DFT results

monoclinic Ca3Al2As4 in C2/c, #15; r2SCAN+rVV10; inverse effective dielectric constant (1/ε∞ − 1/ε_0) for carrier cooling 0.0578